First-principles data

| Compound | Symmetry | Case | Theory | Remark | Defect formation energy [eV] |
|---|---|---|---|---|---|
| Zr5Sb3Se | P63/mcm, #193 | neutral V(Sb) center, 36-atom cell, from the pure elements | r2SCAN meta-GGA | - | 3.08 |
| Sc3PdO | Cmcm, #63 | neutral V(Sc) center (15-fold site), 30-atom cell, from the pure elements | r2SCAN meta-GGA | - | 2.19 |
| TaWSe4 | P-6m2 | neutral Se-on-W antisite, 24-atom cell, from the pure elements | PET-OMat-S (machine-learned potential) | doubtful: it includes the strain energy of another functional's geometry | 4.08 |
| Rh2Al3 | P-3m1, #164 | neutral Rh(i) center, 30-atom cell, Al-rich | DFT (PBEsol) | - | -0.91 |
| Mg3Y3CuGe2 | P-62m, #189 | neutral Cu(Y) center, 27-atom cell, from the pure elements | r²SCAN+D3(BJ)-ATM | - | 3.04 |
| CsAgSe4 | P212121, #19 | neutral V(Ag) center, 24-atom cell, from the pure elements | HSE06 hybrid DFT | doubtful: it includes the strain energy of another functional's geometry | 1.43 |
| HfNbNiSi2 | C2/m, #12 | neutral Hf(i) center, 30-atom cell, from the pure elements | r2SCAN meta-GGA | - | 5.08 |
| Ca5MnSe6 | C2/m, #12 | neutral V(Ca) center (site 1 of 3), 36-atom cell, from the pure elements | DFT-LDA | doubtful: it includes the strain energy of another functional's geometry | 5.52 |